Calculated properties

| crystal | space group | system | method | electron affinity [eV] |
|---|---|---|---|---|
| NiRb2Sb2 | - | film with its surfaces parallel to the (100) planes, about 7 Å thick (on the ordered crystal's own axes) | HLE16 | 2.1 |
| Pb2CdSn2S5 | R-3m | (11-20) surface, 8.1 Å film | r²SCAN | 3.3 |
| CdSnHg2Se4 | Pmn21 | (110) surface, 11.4 Å film | N12 | 3.6 |
| LaAuS2 | Pmma | (001) surface, 17.3 Å film | HSE06 | 3.8 |
| NaO4I | C2/c | (001) surface, 8.8 Å film | revTPSS | 5.7 |
| Zn2CdMgSe4(010) surface | No. 8 | 8.2 Å film | r2SCAN+D3(BJ)-ATM | 3.7 |
| CaSb2O4 | No. 12 | free-standing 2D crystal, 2 layers | r2SCAN+D3(BJ) | 2.1 |
| CdZnS2 | - | (110) film, about 10 Å thick ({21-30} on the underlying hexagonal axes), with Te for the outermost S | HISS | 3.7 |
| Ca2CdAsBi(110) surface | No. 36 | 8.6 Å film | PBEsol | 2.8 |
| SrS2O6 | No. 146 | free-standing 2D crystal, 4 layers | N12-SX | 1.6 |
| Ba2SrSeO6 | Fm-3m | (110) surface, 8.8 Å film | BLYP | 2.2 |
| ordered PbSe0.75Te0.25(100) surface | No. 44 | 12.4 Å film | HISS+SOC | 3.9 |